Si2CGe (R3m), (11-20) surface, 6.8 Å film by DFT (PBEsol) -> WF 4.52 eV
hafnium digermanide (Cmcm), (001) surface, 7.5 Å thick layer by vdW-DF -> WF 4.04 eV
NiIr2Si6 (I4/mmm), (100) surface, 3.9 Å thick layer by vdW-DF-cx -> WF 4.63 eV
NbTa2Si6, (001) thin film, film thickness ca. 13 Å, {0001} surface in the underlying hexagonal setting, Mo substitution at the outermost Ta positions by DFT (PBEsol) -> WF 4.45 eV
titanium aluminide (C2/m), (001) surface, 8.6 Å thick layer by DFT-LDA -> WF 3.90 eV
GeSb2SeTe3, Cl_Te center (next to 3 Ge and 3 Sb) in a sheet, substituted fraction x = 1/12 by r2SCAN meta-GGA (remark: doubtful) -> WF 4.06 eV
SnCu3, (0001) thin film, ca. 8 Å thick, outermost tin exchanged for gallium by DFT (PBE) -> WF 4.69 eV
Ge2PBr, S_Br center in a sheet, substituted fraction x = 1/8 by DFT (PBE) (remark: doubtful) -> WF 5.58 eV